First-principles data

## Li2IrCl6 in R-3
r2SCAN+D3(BJ) results
computed bandgap: 0.00 eV

## tetragonal V$_{2}$MoRu$_{3}$(1 0 1) in P4/mmm, tetragonal, film thickness 11.1 Å
HSE results
computed bandgap: 0.00 eV